r2SCAN gives an ordered substitutional alloy with C occupying 1/16 of the Si sites in silicon (space group Fd-3m) (Si15C (F-43m), uncharged cell, pure shear stress on (111) along [11-2], other stresses zero) a strain along the plane normal under 21% shear of 0.0 %, a strain along the plane normal under 24.5% shear of -0.1 %, a strain along the plane normal under 28% shear of -0.4 %, a strain along the plane normal under 31.5% shear of -0.7 % and a strain along the plane normal under 35% shear of -1.1 %.